According to LDA, TaReS3Se in P3m1 has a density of states within about 0.2 eV of the Fermi level of 0.707 states/eV per atom and a largest spin moment on one atom of 0.000 μB.
At the GGA-PBEsol level, CrPAs in C2/m ([010]–[001] shear strain: +1.5%) shows a density of states within about 0.2 eV of the Fermi level of 0.265 states/eV per atom, an energy relative to the unstrained cell of 0.854 meV/atom and a shear stress of 1.367 GPa.
At the GGA-PBEsol level, Ti3CN2 in Immm (+1.2% (010) biaxial strain) shows a density of states within about 0.2 eV of the Fermi level of 0.362 states/eV per atom, an energy relative to the unstrained cell of 5.507 meV/atom and a mean in-plane stress, positive in tension of 7.692 GPa.
According to r2SCAN+rVV10, Fe5Co3 in Im-3m (+1.6% (001) biaxial strain) has a density of states within about 0.2 eV of the Fermi level of 0.261 states/eV per atom, a spin polarisation near the Fermi level of 0.88 % and a largest spin moment on one atom of 2.866 μB.
According to GGA-PBE, Fe2PtNi5 in Pmmm (-1% (001) biaxial strain) has a density of states within about 0.2 eV of the Fermi level of 0.820 states/eV per atom, a spin polarisation near the Fermi level of -58.08 %, a largest spin moment on one atom of 2.956 μB, an energy relative to the unstrained cell of 2.106 meV/atom and a mean in-plane stress, positive in tension of -2.754 GPa.
According to SCAN, ScP2S4I in P4/mmm (at 4.5 GPa) has a density of states within about 0.2 eV of the Fermi level of 0.240 states/eV per atom.
At the r2SCAN+SOC level, Ti2AgIn in P4mm shows a density of states within about 0.2 eV of the Fermi level of 0.914 states/eV per atom and a mean Fermi velocity of 2.757 10⁵ m/s.
According to GGA-PBE, PbBi5 in P-62m (remark: doubtful) has a density of states within about 0.2 eV of the Fermi level of 0.560 states/eV per atom.
According to GFN1-xTB (tight binding), GeSi4C4Sn in P3m1 (-0.8% (11-20) biaxial strain) has a density of states within about 0.2 eV of the Fermi level of 0.103 states/eV per atom, an energy relative to the unstrained cell of 1.761 meV/atom and a mean in-plane stress, positive in tension of -2.716 GPa.
At the r²SCAN level, LaNi2BiSi in I4mm shows a density of states within about 0.2 eV of the Fermi level of 0.552 states/eV per atom.
According to GGA-PBEsol, MnCoAgSn in F-43m (-1.6% uniaxial strain along [111]) has a density of states within about 0.2 eV of the Fermi level of 0.803 states/eV per atom, a mean Fermi velocity of 3.668 10⁵ m/s, a spin polarisation near the Fermi level of -36.98 % and a largest spin moment on one atom of 3.425 μB.
At the GGA-PBEsol level, MnTa in Cmmm shows a density of states within about 0.2 eV of the Fermi level of 1.003 states/eV per atom, a mean Fermi velocity of 3.985 10⁵ m/s, a spin polarisation near the Fermi level of 31.72 % and a largest spin moment on one atom of 0.586 μB.
At the WC level, EuGe2-type CaSi2 (-2.25% biaxial strain parallel to (11-20), zero out-of-plane strain) shows a density of states within about 0.2 eV of the Fermi level of 0.201 states/eV per atom and a mean Fermi velocity of 6.513 10⁵ m/s.
According to r²SCAN, CaTl2Sn in P4/mmm has a density of states within about 0.2 eV of the Fermi level of 0.497 states/eV per atom.
According to optB88-vdW, MnNiAs2 in P-3m1 (remark: not the ground state) has a density of states within about 0.2 eV of the Fermi level of 0.601 states/eV per atom, a mean Fermi velocity of 4.649 10⁵ m/s, a spin polarisation near the Fermi level of -22.47 % and a largest spin moment on one atom of 2.519 μB.
According to r²SCAN, W6Mo in Fmmm (-1% (010) biaxial strain) has a density of states within about 0.2 eV of the Fermi level of 0.431 states/eV per atom, an energy relative to the unstrained cell of 5.748 meV/atom and a mean in-plane stress, positive in tension of -5.945 GPa.
According to GGA-PBEsol, PbCaFeBiO6 in F-43m (remark: doubtful) has a density of states within about 0.2 eV of the Fermi level of 0.278 states/eV per atom and a spin polarisation near the Fermi level of -81.45 %.
According to r²SCAN, IrRhNiAl3 in P3m1 has a density of states within about 0.2 eV of the Fermi level of 0.514 states/eV per atom.
According to GGA-PBE, LiErSe2 in R-3m (remark: doubtful) has a density of states within about 0.2 eV of the Fermi level of 0.803 states/eV per atom and a spin polarisation near the Fermi level of -69.77 %.
At the GGA-PBEsol level, Hf2NO in R-3m shows a density of states within about 0.2 eV of the Fermi level of 0.398 states/eV per atom and a mean Fermi velocity of 7.034 10⁵ m/s.
According to rSCAN, bcc Mo has a density of states within about 0.2 eV of the Fermi level of 0.551 states/eV per atom and a mean Fermi velocity of 8.219 10⁵ m/s.
At the GGA-PBE level, Co2PdNiGe4 in Pm (+2% strain along [010], no Poisson relaxation) shows a density of states within about 0.2 eV of the Fermi level of 0.306 states/eV per atom.
At the r²SCAN level, Au2CuSn in P3m1 shows a density of states within about 0.2 eV of the Fermi level of 0.371 states/eV per atom.
At the r²SCAN level, In2GaS3 in Immm shows a density of states within about 0.2 eV of the Fermi level of 0.272 states/eV per atom.
At the GGA-PBEsol level, AgInO3 in R3m shows a density of states within about 0.2 eV of the Fermi level of 0.293 states/eV per atom.
According to PBE+D3, rock-salt CdTe in Fm-3m has a density of states within about 0.2 eV of the Fermi level of 0.430 states/eV per atom and a mean Fermi velocity of 5.607 10⁵ m/s.
At the GGA-PBE level, NdS in Fm-3m shows a density of states within about 0.2 eV of the Fermi level of 1.837 states/eV per atom, a mean Fermi velocity of 1.283 10⁵ m/s, a spin polarisation near the Fermi level of 84.87 %, a shear modulus (Hill average) of 37.92 GPa, a Young's modulus (Hill average) of 95.88 GPa and an elastic constant C11 of 168.3 GPa.
At the LDA level, SrMg in Pm-3m shows a density of states within about 0.2 eV of the Fermi level of 0.762 states/eV per atom and a mean Fermi velocity of 4.902 10⁵ m/s.
According to LDA, Ag2Cu3NiSn2 in Pm has a density of states within about 0.2 eV of the Fermi level of 0.339 states/eV per atom.
According to PBE+D3(BJ), AgScOSe in Pmm2 has a density of states within about 0.2 eV of the Fermi level of 0.225 states/eV per atom and a mean Fermi velocity of 6.724 10⁵ m/s.
At the GGA-PBE level, LaGaPb in P6_3/mmc shows a density of states within about 0.2 eV of the Fermi level of 0.354 states/eV per atom.
According to GGA-PBE, ScBN2 in C2/m (+1.2% biaxial strain in the (001) plane) has a density of states within about 0.2 eV of the Fermi level of 0.104 states/eV per atom, an energy relative to the unstrained cell of 4.030 meV/atom and a mean in-plane stress, positive in tension of 5.940 GPa.